When beta-tellurium(VI) oxide (ε_biax = +0.8% in the (10-10) plane) is calculated with r2SCAN, the low-frequency dielectric constant is 12.9.

We ran PBEsol on Al3P2N (I-4m2) (remark: doubtful) and found that its low-frequency dielectric constant is 12.8.

We ran PBEsol on SrPbCl4 (R-3m) ((1,1) superlattice) and found that its low-frequency dielectric constant is 17.1.

When Zn2AlBiO6 (R3) is calculated with r2SCAN (remark: doubtful), the low-frequency dielectric constant is 17.2.

When Ba2H2BrI (P4mm) is calculated with PBEsol, the low-frequency dielectric constant is 10.2.

When NaLiAl2O4 (R-3m) ((1,1) superlattice) is calculated with PBEsol, the low-frequency dielectric constant is 9.6.

When RhAl3S6 (R-3) is calculated with r2SCAN, the low-frequency dielectric constant is 15.7.

When Li5PS (P4/mmm) is calculated with PBEsol, the low-frequency dielectric constant is 14.6.

When scheelite-type barium molybdate(VI) (ε_biax = +1.5% in the (001) plane) is calculated with PBEsol, the low-frequency dielectric constant is 10.4. In experiments on unstrained BaMoO4 (I41/a), the static permittivity is 9.3 (ceramic, microwave frequency).

We ran PBEsol on SrCaO2 (I41/amd) (+3% uniaxial strain parallel to [110]) and found that its low-frequency dielectric constant is 30.3.

When Cs4TlBr5 (I4) is calculated with PBEsol, the low-frequency dielectric constant is 8.2.

When Li4Sr3SnGeN6 (Cm) is calculated with PBEsol, the low-frequency dielectric constant is 25.0.